Simulation summary

| compound | space group | system | method | a [Å] | mean nearest-neighbor distance dNN of the dopant site [Å] | ΔV_atom/V_atom [%] |
|---|---|---|---|---|---|---|
| Pt₆Pd₂B | No. 225 | zinc dopant on a platinum site (Zn_Pt), 1 of 24 replaced | r2SCAN meta-GGA | 8.059 | 2.312 | -0.246 |